the potassium barium niobium oxide K₅BaNb₆O₁₈ (P3̄m1, no. 164) was studied in r²SCAN, where its bulk modulus equals 189 GPa. Within r²SCAN, MgMn2Al (Fm-3m) is found to have a bulk modulus of 68 GPa. La3MoS6 (Pmc21) was studied in r2SCAN+rVV10, where its magnetic moment equals 0.00 μB per atom. Within r2SCAN+rVV10, Mn2FeBr6 (Pnnm) is found to have a density of 4.75 g/cm³, an energy above competing phases of 37 meV/atom and a cohesive energy of 3.31 eV/atom. Within PBEsol+DMFT at 600 K, paramagnetic, KSrNbVO6 (Fddd) (double counting: following, bands: pbesol, kelvin: 600) is found to have a paramagnet's gap by DMFT of 0.0 eV, a mass enhancement by DMFT of 1.81, an electronic heat capacity coefficient γ by DMFT, per formula unit of 11.3 mJ/(mol K²), a paramagnet's largest lasting local moment along one axis by DMFT of 0.58 μB and a largest instantaneous local moment along one axis by DMFT of 1.58 μB. Within r2SCAN+rVV10, SiTe (Cmc2₁, no. 36) is found to have a shear modulus of 19 GPa and a Young's modulus of 46 GPa. Within r2SCAN+U, the (130) face of magnesium vanadium oxide Mg₂VO₃ (Ibam, no. 72) is found to have a surface energy of 1.53 J/m². LiNO₃ (P6₁22, no. 178) (start: r²SCAN) was studied in G0W0@r2SCAN, where its least direct gap by G0W0 from r2SCAN equals 8.98 eV and its excess of the least direct gap over the band gap by G0W0 from r2SCAN equals 0.04 eV. Within r2SCAN+rVV10, the tungsten zinc arsenide WZn₃As₄ (P1̄, no. 2) is found to have a formation energy of -0.07 eV per atom. The (001) surface of Ni4PdPt (P4/mmm) was studied in r²SCAN, where its surface energy equals 2.01 J/m². Within r²SCAN, NbInSn (P4/mbm) is found to have a magnetic moment of 0.00 μB per atom. The (310) face of ordered Sn₀.₅Ge₀.₅ (C2/m, no. 12) was studied in r²SCAN, where its surface energy equals 0.86 J/m². Within r2SCAN+U, the copper oxide Cu₃O₂ (Cmmm, no. 65) is found to have a shear modulus of 12 GPa and a Young's modulus of 34 GPa. Within r2SCAN+rVV10, Ga2Sn2O3 (P-3) is found to have a formation energy of -1.46 eV per atom. Within r²SCAN, Nb4Si3 (Pnma) is found to have a density of 6.83 g/cm³, an energy above competing phases of 39 meV/atom, a cohesive energy of 6.34 eV/atom and a states at Fermi level of 0.57 per eV per atom. the hafnium vanadium oxide Hf₃V₂O₈ (P2/c, no. 13) was studied in HSE, where its computed least direct gap equals 2.75 eV, its density equals 8.28 g/cm³ and its energy above competing phases equals 59 meV/atom. Within r2SCAN+rVV10, ordered CuTe₀.₂S₀.₈ (P3̄m1, no. 164) is found to have a volume of 18.0 Å³ per atom. Within r²SCAN, YMo2N5 (C2/c) is found to have a density of 6.74 g/cm³, an energy above competing phases of -62 meV/atom and a cohesive energy of 5.84 eV/atom. Within r²SCAN, the (0001) face of lithium aluminum tungsten nitride LiAlW₂N₄ (P3̄m1, no. 164) is found to have a surface energy of 1.13 J/m². Within r²SCAN, Ag₅H₂F₁₂ (P2₁/c, no. 14) is found to have a volume of 12.8 Å³ per atom. Within r²SCAN, the Ta-W-Mo compound Ta₂W₃Mo₂ (R3̄m, no. 166) is found to have a magnetic moment of 0.00 μB per atom. Within r2SCAN+rVV10, Zn4InP5 (Cmc21) is found to have a density of 4.81 g/cm³, an energy above competing phases of 76 meV/atom and a cohesive energy of 2.93 eV/atom. defect chalcopyrite HgAl₂Se₄ (I4̄, no. 82) was studied in HSE, where its computed least direct gap equals 2.41 eV and its computed band gap with spin-orbit coupling equals 2.28 eV. SrRhAl (P-6m2) was studied in r²SCAN, where its volume equals 24.3 Å³ per atom.